First-principles data

Mg solute at the Σ9 (114)[1$\bar{1}$0] STGB in bcc W, solute coverage 1.17 atoms/nm² | GGA-PBEsol (remark: the same calculation in r2SCAN missed its lab check) | E$_{seg}$ at the most stable site (reference: most stable site in bulk W, negative = bound): -1.28 eV